monoclinic AuCa₆N (space group C2/m) was studied in r2SCAN+rVV10, where its E_exf (unrelaxed layer) equals 67.6 meV/Å², its center-to-center distance between adjacent layers in the bulk equals 5.66 Å and its min. interlayer contact length equals 3.97 Å. Within r2SCAN+rVV10, Na2HPO3·5H2O (space group Pmn21) is found to have an E_exf (unrelaxed layer) of 64.4 meV/Å², a center-to-center distance between adjacent layers in the bulk of 6.40 Å and a min. interlayer contact length of 1.81 Å.